formula; symmetry; case; method; net spin moment [μB/atom]; observed
NiMnB3O7; #67; -; PBE+U; 0.50; -
WReSe4; P-6m2; -; r2SCAN; 0.16; -
FeAu2ScO4; #12; +0.5% biaxial strain parallel to (001); r2SCAN; 0.00; -
Ba2FeNbO6 (barium iron niobate); #123; at p = 7.5 GPa; PBEsol+U; 0.50; -
RuCo2; Fm-3m; -; PBE; 0.76; -
Ru2Ge; P63/mmc; at 4.5 GPa; SCAN; 0.43; -
FeLuO3; #185; -0.8% strain applied along the [0001] axis; PBE; 0.82; unstrained FeLuO3 (orthoferrite, Pnma): saturation moment per atom = 0.0108 μB (in a saturating field, weak ferromagnetic moment of canted antiferromagnet)
Sr2HfRuO6; I4/m; +2% biaxial strain in the (100) plane; LAK; 0.20; -
Pt7CoGeSn3; #6; -; PBE; 0.00; -
MnCdSeTe; #8; -; PBEsol; 1.25; -
FeNi; #166; -; PBE; 1.62; Fe0.5Ni0.5 (alloy, Fm-3m): saturation moment per atom = 1.56 μB (single crystal, 300 K, disordered, volume magnetization)
FeAlBi2O6; #8; in the Bi2RuFeO6 lattice; RPBE; 0.49; -